r2SCANh predicts that SrAcCuH6 (I4mm) has a ΔE_f of -0.5 eV/atom. r2SCAN+rVV10 gives TeI2Br2 (P-1) a ΔE_f of -0.3 eV/atom. r2SCAN gives CoPd4P (Cmcm) a ΔE_f of -0.2 eV/atom. r2SCAN+rVV10 gives YBiO2Br2 (P4/nmm) a ΔE_f of -2.3 eV/atom. r2SCAN predicts that SiB2O5 (P-6) has a ΔE_f of -2.7 eV/atom. r2SCAN predicts that LiSi2BO6 (P1) has a ΔE_f of -2.8 eV/atom. r2SCAN predicts that RbCo3H6 (C2/m) has a ΔE_f of -0.1 eV/atom. r2SCAN+U predicts that hexagonal Cs2AgCrCl6 has a ΔE_f of -1.7 eV/atom. r2SCAN+rVV10 predicts that Zr2TiI6 (R-3m) has a ΔE_f of -1.0 eV/atom. r2SCAN+U gives NaFeCr2O8 (C2/m) a ΔE_f of -1.8 eV/atom. r2SCAN gives LiCu5Si2 (Amm2) a ΔE_f of -0.1 eV/atom. PBE gives RhSbAs (P2_13) a ΔE_f of -0.3 eV/atom.